Calculated properties

## ZrO2 (polar orthorhombic, No. 29) doped with Al on 6.25% of cation sites and H on 3.12% of anion sites, zero external stress, one Zr30Al2O62H2 SQS supercell, one domain, index 1 for the long axis and 3 for the polar axis, pointing along P relative to fluorite
DFT (r2SCAN) results
remark: not checked against measurements
elastic tensor component C11: 328 GPa
elastic tensor component C22: 372 GPa
elastic tensor component C33: 360 GPa
elastic tensor component C23: 124 GPa
elastic tensor component C13: 98 GPa
elastic tensor component C12: 129 GPa

## hydroxylated α-cristobalite SiO2(101) (single silanols, 4.9 OH/nm²), reaction O-GeF3* + H2O → O-GeF2(OH)* + HF (co-reactant's ligand exchange; following O-H* + GeF4 → O-GeF3* + HF; the grafted Ge is bonded to one O of the surface), in-plane supercell area of 1.63 nm²
HSE06-D3(BJ)//r²SCAN+rVV10 with a CCSD(T) cluster correction results
remark: not checked against measurements
adsorption energy E_ads of the reactant (negative = exothermic): -0.62 eV
reaction energy with reactants and products at infinite separation: -0.05 eV
relative energy of the adsorbed product state before desorption (separated reactants = 0): -0.66 eV
energy change on desorption of the product molecule (adsorbed → gas): 0.61 eV

## single Cs atom on freestanding 1T-ZrS2 monolayer with one S vacancy in the top S layer, at the saddle point for penetration through the sheet
r²SCAN+rVV10 results
z (mid-plane of the sheet = 0): -0.72 angstrom
Cs Bader charge: 0.74 e
minimum Cs–S separation: 3.03 angstrom
minimum Cs–Zr separation: 3.60 angstrom
energy required to deform the sheet: 4.50 eV

## amorphous InGaZnO4 with a surface OH density of 6.9 nm⁻², band of the bend of NH bonded to C and Si (the lower in wavenumber of 2 such; one mode per cell) at the reacting site before the step O-SiH2(NHtBu)* + H2O → O-SiH2(OH)* + tBuNH2 (earlier: SiH2(NHtBu)2 binds at O-H and loses NHtBu as tBuNH2), in-plane cell area of 1.2 nm²
rev-vdW-DF2 results
remark: not checked against measurements; one small patch, and a learned potential made the glass
IR intensity per cell with the field normal to the surface: 0.8 km/mol

## N vacancy plus H close to the interface between Al2O3 and the (0001) face of Al0.25Ga0.75N, 1.5 Å into the Al0.25Ga0.75N from its (0001) gallium-face interface with Al2O3 (interface 1)
hybrid DFT (HSE06) results
remark: one site in one model; the defect moves or rebonds away from this site; includes a wider rearrangement of the stack; not checked against measurements
binding energy (positive if bound) relative to interstitial H 5.0 Å into the Al0.25Ga0.75N, Fermi level at the CBM of Al0.25Ga0.75N: 1.24 eV

## clean TiN(100) surface, N atom (in C12H29N3Ta; bonded to 2 C and Ta, and to Ti of the surface) of the adsorbed product of the step Ta(NtBu)(NEt2)3 → Ta(NtBu)(NEt2)2* + NEt2*, coverage = 0.86/nm2
PBEsol ΔSCF on r²SCAN+rVV10 geometries results
remark: not checked against measurements; the product may have lower forms; the hole is probably overscreened in this small cell
core-level N 1s binding-energy shift (relative to N bonded to 2 C and Ta in gaseous Ta(NtBu)(NEt2)3, after adding the adsorbate-free surface's work function): -0.83 eV

## Ni(CO)4/NiAl(100) (Al-terminated)
detailed balance with unit sticking on rev-vdW-DF2 results
remark: this method missed its lab check on binding energies; some starts fell apart, so it may be short-lived
log10(k_des/s⁻¹) at 200 °C: -3.7
log10(k_des/s⁻¹) at 300 °C: 0.2
log10(k_des/s⁻¹) at 400 °C: 2.9

## the aqueous cleavage of the Si-N bond of SiCl(OH)2-NHSiH3 (a cluster model of nitride with leftover Cl) by two HF, 3 further explicit waters, etchant at 1 mol/L, its parts already together, associative path
ωB97M-V/C-PCM//B3LYP-D4 results
remark: this method missed its lab check; the change with temperature is unreliable; ωB97M-V's Si-N barriers are far below those from measured etch rates
log10 of the pseudo-first-order Eyring rate constant per bond in s⁻¹ at 80 °C and 1 mol/L preassociated etchant: 2.6